First-principles data

- HgZn7S6Se2 in P3m1, neutral vacancy on the selenium sublattice (V_{Se}) (site 2 of 2), 48-atom supercell, elemental reference states: PBEsol+D3 (remark: doubtful: it includes the strain energy of another functional's geometry) energy of formation 4.32 eV
- ScNiPt3Au in R3m: r2SCAN+rVV10 formation energy per atom -0.62 eV/atom